Calculated properties

Crystal & System & Functional & Remark & Depth of the bulk valence band maximum below the average of the two surface vacuum levels [eV] \\
\hline
free-standing (001) slab of tetragonal (P42/nmc) HfO$_2$ with 6 cation layers & 2 oxygen per 25 Å² of each face exchanged for 2 fluorine apiece, indices for lattice parameters 3.6, 3.6 and 5.2 Å & one-shot HSE06 on r²SCAN+rVV10 orbitals and geometries & this method missed its lab check; it may have no barrier to the lower form; only metastable; the k-mesh can miss a band edge & 9.43 \\